DFT results

compound  space group  case  functional  remark  result
amorphous In-Zn oxide (In:Zn = 2:1)  -  In atom (neighbours O at 2.14, 2.14, 2.15, 2.20, 2.29 and 2.31 Å; nearest metal Zn at 2.98 Å; 2.65 Å from the defect) at interstitial H (charge +1; as a hydroxyl; nearest metals Zn at 2.4 Å, In at 2.5 Å, In at 2.6 Å, In at 2.7 Å and Zn at 2.8 Å)  LAK on r²SCAN geometries  such values missed their lab check, which had only other elements; a learned potential made the glass  nuclear quadrupole interaction constant C_Q(¹¹⁵In) -169 MHz; asymmetry parameter of the nuclear quadrupole interaction 0.65
m-HfO₂  -  barium–niobium complex (Ba_Hf–Nb_Hf), charge -2, spin 1/2, about C1 symmetry, nucleus: Hf with 7 O at 2.05 to 2.23 Å, 3.37 Å from the atom with the most spin  DD-PBE0 on HSE06 geometries  hardly checked against measurements for such a metal; the isotropic part lacks core polarization  isotropic hyperfine coupling constant of ¹⁷⁷Hf 16.2 MHz; ¹⁷⁷Hf dipolar HFC A_dip (A∥ = A_iso + 2A_dip) 0.35 MHz
abstraction reaction W(CH₃)₆ + O → W(CH₂)(CH₃)₅ + OH in the gas phase  -  -  r²SCAN-D4//ωB97X-D3(BJ) (ωB97X-V for some structures)  the same calculation in ωB97M-V missed its lab check on activation energies  activation enthalpy ΔH‡ at 298 K for the triplet pathway from isolated reactants -43.1 kJ mol⁻¹
α-cristobalite SiO2(101) with 4.9 single silanols per nm²  -  etch step (*O)3SiF + HF(g) → (*O)2SiF2 + *OH (HF breaking the Si-O back bond; biaxially strained by -4%), 1.50 nm² cell  r²SCAN+rVV10  charges from the smooth valence density  overall Bader (AIM) charge on the atoms of gas-phase origin at the TS geometry -0.10 e; sum of the Bader charges of the atoms from the gas phase (products adsorbed) -0.14 e
reaction CH* → C* + H* on Al-terminated D023-ZrAl3(110)  -  -  rev-vdW-DF2  the surface itself rearranges  TS C···H distance (bond cleavage) 1.59 Å; modulus of the imaginary harmonic frequency of the transition structure on a rigid slab 1069 cm-1; transition-state net Bader charge of the adsorbate -2.50 e; ΔE_ZPE‡ for the forward reaction -0.13 eV
polar orthorhombic (Pca21) HfO₂ with Er on 6.25% of the cation sites and compensating vacancies on 1.56% of the O sites  -  clamped to the polar phase's (001) plane at 0% biaxial strain, in its own lowest orientation, one quasi-random Hf30Er2O63 cell  r²SCAN+rVV10  not checked against measurements  energy relative to the polar o-phase (Pca2_1) film 0.0 meV per formula unit
TiN(001)/monoclinic HfO₂(010)/TiN(001) capacitor  -  N atom (bonded to 4 Ti at 1.97 to 2.23 Å and 1 La at 2.36 Å; bonded to the added La; in the electrode's outer plane) at La on Ti's site (1.0 Å outside the electrode's outer plane) in a stack  LAK ΔSCF on r²SCAN geometries  atoms' shifts narrowly missed their lab check; one small model of the interface; the stack has a lower, rebuilt form; includes a wider rearrangement of the stack  N 1s XPS peak position in binding energy (E_F = 0, calibrated to one measured peak) 396.17 eV; E_B(N 1s) − mean E_B(N 1s, defect-free electrode interior) -0.80 eV
BiSbTe₃  P2/m  tungsten at the bismuth position, an ordered alloy, in the growth that favours it most, with chemical potentials relative to the elements of 0 eV for W and -0.42 eV for Bi  r²SCAN+rVV10 with HSE06 band edges  an unsure finite-size correction; a lower state may be missing; not checked against measurements  E_f(q = -1, E_F = E_VBM) 2.82 eV